{"formula": "low-density a-InGaZnO4 model with ρ = 5.53 g·cm⁻³", "case": "Ga atom (bonded to 4 O at 1.80 to 1.88 Å), defect-free quenched configuration #2", "xc": "HSE06 on r2SCAN geometries", "remark": "such values missed their lab check; a learned potential made the glass", "⁷¹Ga quadrupole coupling C_Q (eQV_zz/h) [MHz]": -21.1}